| Crystal | Symmetry | Case | expt. | Functional | Remark | Result |
|---|---|---|---|---|---|---|
| InS (indium(II) sulfide) | P63/mmc, #194 | freestanding sheet, number of layers: 4 | - | PBE+D3(BJ) | - | ionisation energy 5.92 eV |
| LaB6 (lanthanum hexaboride) | Pm-3m, #221 | (111)-oriented surface, 4.8 Å slab | - | PW91 | - | computed bandgap 0.24 eV |
| ordered AlP0.75As0.25 | R3m, #160 | - | - | PBE | - | computed bandgap 1.34 eV |
| Al2NP | P3m1, #156 | - | - | MACE-MPA-0 (machine-learned potential) | - | C44 53.89 GPa; Poisson's ratio (Voigt–Reuss–Hill average) 0.300; HV (empirical estimate) 8.209 GPa; polycrystalline longitudinal sound velocity 8.395 km/s; speed of sound (shear waves, polycrystal) 4.485 km/s; elastic Debye temperature θD 602.1 K |
| wulfenite (PbMoO4) | I41/a | (001) surface, 9.2 Å film | - | r²SCAN+rVV10 | - | ionisation energy 7.09 eV |
| dhcp metallic silver(0001) | - | 7.1 Å slab | Ag (Fm-3m): work function 4.7 eV (mean of literature values) | PBE+rVV10L | - | vacuum work function 4.55 eV |
| CuS (cupric sulfide) | P42/mmc, #131 | Ag incorporated on the Cu sublattice, 1 out of 16 | - | PBEsol | - | cell parameter a 3.449 angstrom; length of lattice vector c 5.957 angstrom; average bond length at the dopant site (4 nearest neighbors) 2.456 angstrom; volume change per atom 1.389 % |
| Cd2Mg3ZnO6 | P1, #1 | - | - | MACE-MPA-0 (machine-learned potential) | - | VRH shear modulus G 31.31 GPa; Hill-averaged Young's modulus 84.64 GPa; highest zone-center phonon frequency of the computed cell 520.9 cm^-1; CdZn2O3–CdMg2O3 mixing energy (R3 endmembers as reference) -2.862 meV atom⁻¹; Poisson's ratio (Voigt–Reuss–Hill average) 0.352; polycrystalline longitudinal sound velocity 5.433 km/s |
| InGaAlAs3(010) | Imm2, #44 | 8.2 Å slab | - | WC | - | electron affinity 3.92 eV |
| WMo3Te8 | P-6m2 | neutral Te vacancy (site 4 of 4), 36-atom cell | - | r2SCAN | - | computed maximum gap around the Fermi energy 0.624 eV; computed gap between the highest occupied and lowest unoccupied levels 0.624 eV |
| NbWS4 | Pm | - | - | PW91 | doubtful: it includes the strain energy of another functional's geometry | formation enthalpy -0.95 eV atom⁻¹ |
| RhCoAs(010) | Pnma, #62 | 7.6 Å slab | - | SevenNet-0 (machine-learned potential) | - | surface energy σ 1.49 J m⁻² |
| ordered GaAs0.5Sb0.5 | R3m, #160 | - | - | r2SCAN | doubtful | electronic density of states near the Fermi level (within about 0.4 eV) 0.028 states/eV per atom |
| NaAlSi(100) | P4/nmm, #129 | 6.1 Å slab | - | r2SCAN | - | vacuum work function 3.84 eV |
| Al3As2Sb | P3m1, #156 | neutral Al self-interstitial, simulation box of 24 atoms | - | r2SCAN | - | maximum atomic displacement in the host lattice 0.150 angstrom |
| RhPb2(101) | I4/mcm, #140 | 8.9 Å slab | - | PBE | - | electronic density of states near the Fermi level (within about 0.2 eV) 0.614 states/eV per atom |
| cubic perovskite CsCaF3 | Pm-3m | neutral Ca-on-Cs antisite, 35-atom cell | - | PBE | - | computed maximum gap around the Fermi energy 5.746 eV; computed gap between the highest occupied and lowest unoccupied levels 0.246 eV |
| ThSiO4 | I41/amd | neutral O vacancy, 36-atom cell, from the pure elements | - | r2SCAN | - | defect formation energy 6.32 eV |
| Fe3NiB4 | Pm, #6 | C incorporated on the B sublattice (site 1 of 4), doped with 12.5% carbon | - | PBEsol | - | cell parameter a 3.957 angstrom; b lattice parameter 2.904 angstrom; length of lattice vector c 5.323 angstrom; average bond length at the dopant site (2 nearest neighbors) 1.720 angstrom; volume change per atom -0.791 % |
| WZ indium monophosphide(11-20) | - | 6.2 Å slab | InP (F-43m): ionisation energy 5.7 eV (photoemission threshold) | r2SCAN | - | ionisation energy 5.70 eV |
| WGeSi | - | (110)-oriented film, t ≈ 14 Å, outermost Ge atoms replaced with Sn | - | PBE | - | electronic DOS g(EF) 0.687 states/eV per atom |
| Al3P2As | Imm2, #44 | - | - | r2SCAN | - | cell parameter a 3.917 angstrom; b lattice parameter 11.75 angstrom; length of lattice vector c 5.538 angstrom |
| NbAs | I41md | (100) surface, 5.2 Å film | - | PET-MAD-S 1.6 (machine-learned potential) | - | surface energy σ 2.44 J m⁻² |
| rhombohedral germanium(II) selenide | R3m, #160 | - | - | r²SCAN+rVV10 | - | hole effective mass (harmonic mean over directions) 0.138 mₑ |